We ran r²SCAN on a Zn atom (neighbours O at 1.89, 1.95, 1.99 and 2.10 Å; nearest metal In at 2.98 Å; 3.66 Å from the defect) at an O vacancy holding two H (charge +1; as two H on metals; the missing O was bonded to 2 In and 1 Ga; nearest metals Ga at 1.7 Å, In at 2.0 Å, In at 2.4 Å, Ga at 3.3 Å and Zn at 3.9 Å) in a-InGaZnO4 (low density, 4.75 g/cc) (remark: a learned potential made the glass; the structure isn't a minimum in HSE06; the isotropic part lacks core polarization; this form is never the stable one in HSE06) and found that its A_iso(⁶⁷Zn) is -0.6 MHz, its ⁶⁷Zn hyperfine principal value (smallest in magnitude) is -1.4 MHz, its ⁶⁷Zn hyperfine tensor eigenvalue of second-largest magnitude is 1.4 MHz and its zinc-67 principal hyperfine parameter A of largest magnitude is -1.9 MHz.